DFT results

Zn2CaS3 [C2/m] by DFT-LDA (remark: doubtful) -> CBM effective mass 0.40 m₀
PdMoTiTa [P4mm] by DFT-LDA -> N(E) within ~0.2 eV of E_F 0.806 states/eV per atom, avg. Fermi velocity v_F 3.421 10⁵ m/s